{"formula": "In₂GaAl₃As₆", "sg": "C2/m", "case": "(100) surface plane, film 20.4 angstroms in thickness", "xc": "LDA", "avg. NN distance rNN [Å]": 2.596, "height difference between the highest and lowest nuclei in the film [Å]": 19.36, "minimum interatomic distance [Å]": 2.455}
{"formula": "iron palladium (FePd)", "sg": "R3̄m", "case": "(101̄0) surface plane, film 5.4 angstroms in thickness", "xc": "PBEsol", "avg. NN distance rNN [Å]": 2.502, "height difference between the highest and lowest nuclei in the film [Å]": 4.658, "minimum interatomic distance [Å]": 2.428}